At the r2SCAN+rVV10 level, Vac(F)^× (site 2 of 3) in a sheet of CoAuF6 (32-atom supercell) shows a total spin magnetic moment of the cell of 15 μ_B and a largest single-site spin moment (m_max) of 2.998 μ_B.
According to r2SCAN50, Ge(P) (site 2 of 5) in AlIn5P5Sb in P3m1 (1 in every 15 substituted) (remark: doubtful) has a total spin magnetic moment of the cell of 0.000 μ_B and a largest single-site spin moment (m_max) of 0.000 μ_B.
At the DFT (LDA) level, Zn(Si) (site 1 of 3) in open-framework Si (Si24) in Cmcm (1 in every 60 substituted) (remark: doubtful: the moment doesn't fit the electron count, so bands are partly filled on this k-mesh) shows a total spin magnetic moment of the cell of 0.961 μ_B and a largest single-site spin moment (m_max) of 0.405 μ_B.
At the DFT (PBEsol) level, Ni(Al) in AlN in F-43m (1 in every 27 substituted) shows a total spin magnetic moment of the cell of 3 μ_B and a largest single-site spin moment (m_max) of 1.568 μ_B.
According to DFT (PBEsol), Ta(Mo) in MoK3O3F3 in R3 (25% Ta doping) has a total spin magnetic moment of the cell of 1 μ_B and a largest single-site spin moment (m_max) of 0.308 μ_B.
At the r2SCAN+rVV10 level, Vac(K)^× in NiKCsC4N4 in C2/c (44-atom supercell) shows a total spin magnetic moment of the cell of 1 μ_B and a largest single-site spin moment (m_max) of 0.282 μ_B.
At the HSE12s level, F(i)^× in VMgF6 in R-3 (32-atom supercell) shows a total spin magnetic moment of the cell of 3 μ_B and a largest single-site spin moment (m_max) of 0.847 μ_B.
According to r2SCAN+D3(BJ)-ATM, vanadium on the Zn site in Zn2Hg2SeTe3 in P-4m2 (1 in every 8 substituted) has a total spin magnetic moment of the cell of 2.926 μ_B and a largest single-site spin moment (m_max) of 2.526 μ_B.
According to DFT (PBEsol), Br substituting for Te in wurtzite MgTe in P63mc (1 in 18) (remark: doubtful) has a total spin magnetic moment of the cell of 0.468 μ_B and a largest single-site spin moment (m_max) of 0.010 μ_B.
At the r2SCAN-L level, Vac(Sc)^× (site 1 of 2) in Al3GaSc2N6 in P3m1 (48-atom supercell) (remark: doubtful: the moment doesn't fit the electron count, so bands are partly filled on this k-mesh) shows a total spin magnetic moment of the cell of 2.164 μ_B and a largest single-site spin moment (m_max) of 0.212 μ_B.
According to DFT (PBEsol), V substituting for Si (site 2 of 3) in orthorhombic BaSi2 in Pnma (1 in 16) has a total spin magnetic moment of the cell of 3 μ_B and a largest single-site spin moment (m_max) of 2.259 μ_B.
According to DFT (PBEsol), Re(Zn) in ilmenite-type SnZnO3 (1 in every 8 substituted) has a total spin magnetic moment of the cell of 3 μ_B.
At the MS1 level, Te(Cl) (site 1 of 3) in AlCsCl4 in Pnma (1 in every 32 substituted) shows a total spin magnetic moment of the cell of 1.013 μ_B and a largest single-site spin moment (m_max) of 0.463 μ_B.
According to r2SCAN+rVV10, Bi(Si) in orthorhombic SiS2 in Ibam (1 in every 16 substituted) has a total spin magnetic moment of the cell of 1 μ_B and a largest single-site spin moment (m_max) of 0.272 μ_B.
According to DFT (r2SCAN), Cd(Ga) (site 1 of 4) in Al4Ga4NP7 in P1 (1 in every 8 substituted) (remark: doubtful: the moment doesn't fit the electron count, so bands are partly filled on this k-mesh) has a total spin magnetic moment of the cell of 0.556 μ_B and a largest single-site spin moment (m_max) of 0.123 μ_B.
According to r2SCAN+rVV10, Pb(Sr) in MnSrBaO4 in I4mm (1 in every 4 substituted) has a total spin magnetic moment of the cell of 0.000 μ_B and a largest single-site spin moment (m_max) of 2.575 μ_B.
According to MS-B86bl, Se(In) in zinc-blende InP (1 in every 16 substituted) has a total spin magnetic moment of the cell of 1 μ_B and a largest single-site spin moment (m_max) of 0.222 μ_B.
According to r2SCAN+D4, Bi(Zn) in ZnBF5 in C2/c (1 in every 4 substituted) has a total spin magnetic moment of the cell of 1 μ_B and a largest single-site spin moment (m_max) of 0.222 μ_B.
At the DFT (LDA) level, Vac(Ba)^× in RhMnBaP2 in I-4m2 (25-atom supercell) (remark: doubtful) shows a total spin magnetic moment of the cell of 0.002 μ_B and a largest single-site spin moment (m_max) of 0.001 μ_B.
At the vdW-DF2 level, a neutral Co vacancy in Ba2CoReO6 in Fm-3m (40-atom cell) (remark: not the ground state) shows a total spin magnetic moment of the cell of 7 μ_B and a largest single-site spin moment (m_max) of 2.336 μ_B.
According to DFT (r2SCAN), La(V) in scheelite-type VLuO4 in I41/a (12.5% La doping) has a total spin magnetic moment of the cell of 2 μ_B.
According to DFT (PBEsol), P(S)^× in Al2Cs2P2S in C2/m (35-atom supercell) has a total spin magnetic moment of the cell of 1 μ_B and a largest single-site spin moment (m_max) of 0.389 μ_B.
At the DFT (PBEsol) level, As substituting for S in K2CuVS4 in Fddd (1 in 16) shows a total spin magnetic moment of the cell of 1 μ_B and a largest single-site spin moment (m_max) of 0.251 μ_B.
According to r2SCAN+D3(BJ), Se substituting for Ta in wolframite-type ScTaO4 in P2/c (1 in 4) has a total spin magnetic moment of the cell of 1 μ_B and a largest single-site spin moment (m_max) of 0.153 μ_B.
At the mBEEF level, Fe(Cr) in AlCr in Fd-3m (1 in every 16 substituted) (remark: doubtful: the k-mesh, or the interpolation on it, may be too coarse) shows a total spin magnetic moment of the cell of 0.149 μ_B.
At the PBEsol+SOC level, Cr(Pt) in pyrochlore Pt2Bi2O7 (1 in every 8 substituted) (remark: doubtful: the moment doesn't fit the electron count, so bands are partly filled on this k-mesh) shows a total spin magnetic moment of the cell of 2.208 μ_B, a largest single-site spin moment (m_max) of 2.344 μ_B and a maximum on-site orbital magnetic moment (absolute value) of 0.027 μ_B.
According to vdW-DF-cx, S(Br) in Cs2PoCl2Br4 in I4/mmm (1 in every 16 substituted) has a total spin magnetic moment of the cell of 1 μ_B and a largest single-site spin moment (m_max) of 0.814 μ_B.
At the DFT (PBEsol) level, Vac(Al)^× (site 2 of 5) in Al5GaInP7 in R3m (42-atom supercell) (remark: doubtful) shows a total spin magnetic moment of the cell of 0.999 μ_B and a largest single-site spin moment (m_max) of 0.067 μ_B.
At the DFT (PBEsol) level, Zn(Ga) (site 2 of 2) in Ga4BaO7 in Pmn21 (1 in every 16 substituted) shows a total spin magnetic moment of the cell of 1 μ_B and a largest single-site spin moment (m_max) of 0.224 μ_B.
At the rev-vdW-DF2 level, As(S) (site 1 of 4) in VTiZr2S8 in P-3m1 (1 in every 24 substituted) (remark: doubtful: the moment doesn't fit the electron count, so bands are partly filled on this k-mesh) shows a total spin magnetic moment of the cell of 3.124 μ_B and a largest single-site spin moment (m_max) of 1.123 μ_B.
According to HLE17, Ge(As) (site 2 of 2) in a sheet of As2O3 (1 in every 8 substituted) has a total spin magnetic moment of the cell of 1 μ_B and a largest single-site spin moment (m_max) of 0.360 μ_B.
At the DFT (r2SCAN) level, P(Hg)^× in HgCs4P2 in R-3m (28-atom supercell) shows a total spin magnetic moment of the cell of 1 μ_B and a largest single-site spin moment (m_max) of 0.180 μ_B.